formula  space group  system  functional  result
Sn3Te  P4/mmm  Pb_Sn (next to 4 Sn and 2 Te), 1 in every 24 substituted  HSE06  DOS within ~0.4 eV of EF 0.372 states/eV per atom
Y2IrNi  Amm2  (010)-oriented surface, t_film = 11.6 Å  HSE06  DOS within ~0.2 eV of EF 0.505 states/eV per atom
Bi2Se2Te  Immm  (100)-oriented surface, t_film = 8.5 Å  r2SCAN  surface formation energy 0.2 J/m^2
V4Ru4Ir5  I4/m  (100)-oriented surface, t_film = 4.8 Å  CHGNet 0.3.0 (machine-learned potential)  surface formation energy 2.0 J/m^2